Computed values

- RbKZnO2 in I4mm: r2SCAN cell volume per atom 21.6 Å³ per atom